Simulation summary

revPBE+D3(BJ) run on Sn2S2SeTe in P3m1, Bi on the Sn site (next to 3 Se and 3 Te), ε_biaxial = -0.75%, strain plane (0001) in the ordered-cell basis, Bi doping level 12.5% finished: DOS near EF (about ±0.4 eV) = 0.326 states/eV per atom
PBEsol run on LuRu3C in Cmmm, neutral C interstitial, under +2.4% of biaxial strain in the (110) plane (on the ordered crystal's own axes), 30-atom cell finished: DOS near EF (about ±0.4 eV) = 0.530 states/eV per atom
PBE run on Hf2Zr2C3N in R3m, neutral C antisite on the N site, 32 atoms/cell finished: DOS near EF (about ±0.4 eV) = 0.157 states/eV per atom
PBE run on GaAlNP in Pmm2, Se on the P site, substituted fraction x = 1/8 finished: DOS near EF (about ±0.4 eV) = 0.070 states/eV per atom
LAK run on B4N2AsP in P1 finished: DOS near EF (about ±0.4 eV) = 0.099 states/eV per atom
vdW-DF-cx run on Pd2Ni2GeSi3 in Pm, neutral Ge interstitial, 32-atom cell finished: DOS near EF (about ±0.4 eV) = 0.338 states/eV per atom
LDA run on SiTe2, In on the Si site in a sheet, x_In = 14.3% finished: DOS near EF (about ±0.4 eV) = 0.489 states/eV per atom
PBE run on SrCu4As2 in R-3m, neutral Sr vacancy, 28 atoms/cell finished: DOS near EF (about ±0.4 eV) = 0.242 states/eV per atom
PBE run on BaPtP in P213, S on the P site, substituted fraction x = 1/8 finished: DOS near EF (about ±0.4 eV) = 0.416 states/eV per atom
r2SCAN run on Ta2NbWAl12 in Pmmm, neutral Al vacancy (site 6 of 6), 32 atoms/cell finished: DOS near EF (about ±0.4 eV) = 0.210 states/eV per atom
PBEsol run on half-Heusler LuPtBi in F-43m, Ni substituting for Pt, 25% Ni finished: DOS near EF (about ±0.4 eV) = 0.100 states/eV per atom
PBE run on MoIrCuAl6 in Cm, Li on the Cu site, substituted fraction x = 1/4 finished: DOS near EF (about ±0.4 eV) = 0.444 states/eV per atom
r²SCAN+rVV10 run on SbBN2 in P3m1, Se on the N site (site 2 of 4), x_Se = 6.25% finished: DOS near EF (about ±0.4 eV) = 0.187 states/eV per atom
LDA run on PtPd2 in P-3m1 (remark: doubtful) finished: DOS near EF (about ±0.4 eV) = 1.596 states/eV per atom
PBE run on NbIn3N4 in Pm-3m, neutral N vacancy (next to 6 In), 32 atoms/cell finished: DOS near EF (about ±0.4 eV) = 0.184 states/eV per atom
LDA run on 6R-CaSi2, In on the Si site (site 1 of 2), substituted fraction x = 1/16 finished: DOS near EF (about ±0.4 eV) = 0.177 states/eV per atom
LAK run on InGa2SbBi2 in P3m1, neutral Bi antisite on the In site, 24 atoms/cell finished: DOS near EF (about ±0.4 eV) = 0.137 states/eV per atom
WC run on MnNiP in P-62m, neutral P vacancy (next to 3 Mn and 6 Ni), 27 atoms/cell finished: DOS near EF (about ±0.4 eV) = 0.599 states/eV per atom, near-EF spin polarization = -42.09 %, M_tot per cell = 24.75 Bohr magnetons, max. atomic spin moment ms = 3.249 Bohr magnetons
LAK run on In2GaAs2Sb in P3m1, neutral Sb vacancy, 24 atoms/cell finished: DOS near EF (about ±0.4 eV) = 0.121 states/eV per atom
r2SCAN run on CdSn3O4, Ag on the Sn site (site 2 of 2) in a sheet, x_Ag = 16.7% finished: DOS near EF (about ±0.4 eV) = 0.267 states/eV per atom
r2SCAN run on HfTa3Se8 in Pmmm finished: DOS near EF (about ±0.4 eV) = 0.451 states/eV per atom
PBE run on Pt3Se2Te4 in Cm, neutral Pt vacancy (next to 1 Se and 5 Te), 27-atom cell (remark: doubtful: the average over energy may be far from the value at the Fermi level itself, and can even change the other way) finished: DOS near EF (about ±0.4 eV) = 0.353 states/eV per atom
LDA run on SnGe7 in P-43m finished: DOS near EF (about ±0.4 eV) = 0.044 states/eV per atom, Voigt–Reuss–Hill shear modulus = 47.67 GPa, VRH Young's modulus = 115.5 GPa, enthalpy of mixing ΔH_mix with respect to pure Fd-3m tin and Fd-3m germanium = 34.08 meV per atom, Poisson's ratio νH in the Hill approximation = 0.212, hardness (Vickers, empirical estimate) = 7.199 GPa
LDA run on A15 Mo3Si, neutral Mo vacancy, 32 atoms/cell finished: DOS near EF (about ±0.4 eV) = 0.510 states/eV per atom